According to rev-vdW-DF2//r2SCAN+rVV10, the etch step (*Si)SiI3 + I(g) → *Si• + SiI4(g) (I• breaking the last Si-Si back bond) on Si(111) with one H on each top Si atom (cell area 1.15 nm²) (remark: not checked against measurements; without the halogen atom's spin-orbit coupling) has a ΔE_ads before reaction (negative if bound) of -0.71 eV and an energy change of reaction, separated reactants to products after desorption of -0.22 eV.

According to HSE06-D3(BJ)//r2SCAN+rVV10, the ligand transfer O* + Hhfac → O-H* + hfac*, which hands hfac to a top Si atom (originally bonded to 4 O) on amorphous SiO2 with 1.4 free OH per nm² (1.45 nm² cell) (remark: not checked against measurements; one patch of a glass that a learned potential made; the site is in a strained three-membered ring; the surface is metastable, as it has a lower form) has a ΔE_ads before reaction (negative if bound) of -0.91 eV.